DFT results

According to PBE0@PBE, the (10-10) surface of KMgSb (P63mc) (8.3 Å film) has a calculated band gap Eg of 2.0 eV.